| Crystal | System | Functional | Remark | Deuterium kinetic isotope effect (k_H/k_D) for the backward reaction at 125 °C | Deuterium kinetic isotope effect (k_H/k_D) for the backward reaction at 400 °C |
|---|---|---|---|---|---|
| near-interface oxygen vacancy in a-ZrO₂/a-Al₂O₃ | 5.2 Å into the amorphous Al2O3 from interface 1, total charge +2, reaction: H in the O vacancy + H on a nearby anion → the vacancy + H2 | r²SCAN + harmonic transition-state theory | one path at one site in one model; the end was held apart, and is no minimum; the end differs between HSE06 and r2SCAN; only H's modes are counted, with one too many at the saddle; no tunnelling; not checked against measurements | 1.5 | 1.4 |